Simulation summary

tetragonal CoNiCd2 intermetallic (P4/mmm, No. 123) by PET-OMat-S (machine-learned potential) → formation energy 0.24 eV/atom
orthorhombic Ga3BP3Bi (Amm2, No. 38) by r2SCAN+D3(BJ) (remark: doubtful) → static dielectric constant 13.6
tetragonal ZnSe (zinc selenide) (I4/m, No. 87) by MACE-MPA-0 (machine-learned potential) → formation energy -0.61 eV/atom; vs measured: ZnSe (α, F-43m): formation enthalpy -170.5 kJ/mol (298.15 K, third-law evaluation, transpiration vapour pressure)
orthorhombic TaNb2HfN4 (tantalum niobium hafnium nitride) (Pmm2, No. 25), fixed TaNb2VN4 cell by hybrid DFT (HSE06) → density of states within about 0.2 eV of the Fermi level 0.291 states/eV per atom